We ran r²SCAN on the actinium manganese germanide AcMnGe (space group P4/nmm, no. 129) and found that its magnetic moment is 0.00 μB per atom.
When NaZnP (space group P63/mmc) is calculated with HSEsol, the magnetic moment is 0.00 μB per atom.
When AgPbF7 (space group P-1) is calculated with HSE, the magnetic moment is 0.00 μB per atom.
We ran GGA-PBE on BaTi2Sb2 (space group I4/mmm) and found that its theoretical electronic band gap is 0.00 eV.
When the magnesium nickel hydride Mg2Ni2H (space group P4/mmm, no. 123) is calculated with GGA-PBE, the crystal density is 4.65 g cm⁻³, the energy above the lowest-energy combination of other phases is 39 meV per atom, the atomization energy per atom is 3.13 eV per atom and the Fermi-level density of states is 0.43 per eV per atom.
We ran r2SCAN+U on the strontium yttrium iron oxide SrY2Fe2O7 (space group P42/mnm, no. 136) and found that its crystal density is 5.50 g cm⁻³ and its energy above the lowest-energy combination of other phases is 3 meV per atom.
We ran HSE on Cs4CaCdSe4 (space group I-4) and found that its theoretical min. direct gap is 3.14 eV.
We ran GGA-PBEsol on LuTbCF2 (space group P3m1, no. 156) (remark: 4f moments left out) and found that its magnetic moment is 0.00 μB per atom.